With B3LYP-D4/C-PCM, we obtain for the first transition state in the aqueous cleavage of the Si-F bond of Si(OH)3-F by acid hydrolysis with H3O⁺ (4 further explicit waters, etchant at 1 mol/L, associative path; at this point: Si-O forms) a Si-F distance (bond to the leaving group) of 1.620 Å, a magnitude of the imaginary frequency of 89 cm-1, a Si-O distance (forming bond) of 2.576 Å and an angle between the forming bond and the bond to the leaving group of 176 degrees.

Calculations on the intermediate in the aqueous cleavage of the Si-F bond of Si(OH)3-F by water (1 further explicit water, in pure water, associative path; at this point: adduct) with B3LYP-D4/C-PCM yield a Si-F distance (bond to the leaving group) of 1.699 Å.